Task: estimate the PBEsol ΔSCF on r2SCAN+rVV10 geometries result for a surface Hf atom (bonded to 7 O, and to O of the adsorbate; 3.3 Å below the adsorbate-free surface's top heavy atom) beside reacted MeSO3H (split into CH3O3S (on Hf) and H (on O)) on amorphous HfO2 with 6.7 OH groups/nm² (coverage 0.84 per nm²) (remark: its lab check passed, but had no case like this; one small patch, and a learned potential made the glass; other products may be lower; less sure for a transition metal in a compound).
Answer: Hf 4f7/2 binding energy shift relative to the substrate peak 0.37 eV